{"compound": "As5Cd2La4Pt2", "space_group": "R-3m", "method": "DFT (r2SCAN)", "density [g/cm³]": 7.99, "energy above competing phases [meV/atom]": 54, "cohesive energy [eV/atom]": 4.61, "states at Fermi level [per eV per atom]": 0.45}
{"compound": "CoH3Zn", "space_group": "Pm-3m", "method": "r²SCAN linear response", "magnon bandwidth by linear response [meV]": 763, "Curie-Weiss temperature by linear response [K]": -1339, "magnon speed by linear response [km/s]": 211.6}